| crystal | system | theory | remark | result |
|---|---|---|---|---|
| a-SiO2 slab with 4.1 surface OH per nm² | reaction O-H* + HfCpCl3 → O-HfCl3* + CpH (HfCpCl3 = trichloro(cyclopentadienyl)hafnium) at a full inhibitor layer of acetic acid (bound by AcOH + OH* → C2H3O2* + H2O; 3.4 per nm²), less one molecule per cell,, supercell area of 1.45 nm² | optB88-vdW//r2SCAN+rVV10 | not checked against measurements; one patch of a glass that a learned potential made; the slab has a lower form | saddle-point energy relative to the isolated reactants 0.27 eV; activation barrier from the adsorbed state 1.29 eV; inhibitor-induced shift in transition-state energy (inhibited minus uninhibited surface, each at its best site) 0.36 eV; reaction energy from the separated reactants to the adsorbed products -1.20 eV; E(separated products) − E(separated reactants) -0.79 eV |
| amorphous InGaZnO4 (cooled at 270 K/ps) | Zn atom (bonded to 4 O at 1.92 to 2.09 Å), defect-free, quenched sample 2 | r2SCAN with semicore states | such values missed their lab check; a learned potential made the glass; the sign means little, as η is near 1 | zinc-67 quadrupolar coupling C_Q -24.0 MHz |